Calculated properties

Calculations on the reaction CHCHCHCHCCHC* → CHCCHCHCCHC* + H* on Ru(10-11) with RPBE//rev-vdW-DF2 (remark: close to its periodic image, so may depend on the cell's size) yield an energy barrier for the surface reaction from the adsorbed initial state of 0.40 eV.